Calculated properties

monoclinic hafnium(IV) oxide, In_Hf–Ca_Hf complex
functional: HSE06
remark: the host may rearrange around Ca_Hf–In_Hf(-1); the host may rearrange around Ca_Hf(0)
complex binding energy (Ca_Hf^0 + In_Hf^-1 → (Ca_Hf-In_Hf)^-1, energy cost of separating the pair): 0.57 eV